Computed values

formula  space group  system  functional  result  lab value
TaO2F  Imma  start: HSE06  G0W0@HSE06  min. Eg^dir (G0W0, HSE06 start) 5.48 eV; Eg^dir − Eg (HSE06+G0W0) 0.00 eV  TaO2F (Pm-3m): optical gap = 4.1 eV (powder, diffuse reflectance)
CoNi2GeAs  Pnma, orthorhombic  -  DFT (r2SCAN)  shear elastic modulus 57 GPa; elastic modulus 154 GPa  -